Calculated properties

When the removal of one surface atom as SiF4(g) on originally adsorbate-free Si(100) with buckled dimer rows in p(2×2) order, with 3.4 HF nm⁻² added by adsorption (1.18 nm² cell) is calculated with RPBE//r²SCAN+rVV10 (remark: not checked against measurements; an upper bound), the minimum removal energy over the sites sampled, any ligands coming from the surface is 4.36 eV.